DFT results

With HSE06, we obtain for C_O with added H near the a-HfO₂/a-InGa₃Zn₂O₈ interface (6.8 Å into the amorphous InGa3Zn2O8 from interface 2) (remark: one site in one model; a metastable level; includes a wider rearrangement of the stack; an unsure charge correction; this method missed its lab check) a +4/+3 trap level above the valence band edge of amorphous InGa₃Zn₂O₈ of 1.81 eV.
Calculations on oxygen vacancy near the a-Al₂O₃/a-InGa₃Zn₂O₈ interface (0.7 Å into the amorphous Al2O3 from interface 1) with HSE06 (remark: one site in one model; one charge is only metastable; this method missed its lab check) yield a +1/0 trap level above the valence band edge of amorphous InGa₃Zn₂O₈ of 3.11 eV.